Calculated properties

We ran r²SCAN on Ni4Rh3Ir (space group C2/m) and found that its magnetisation μ_0M is 0.82 T and its spin polarisation at the Fermi level is -40 %. We ran r2SCAN+U+rVV10 on trigonal Cs3Ag2NiCl9 (space group P-3m1) and found that its Ni–Cl nearest-neighbor distance is 2.41 Å, its Ag–Cl nearest-neighbor distance is 2.54 Å and its Cs–Cl nearest-neighbor distance is 3.55 Å.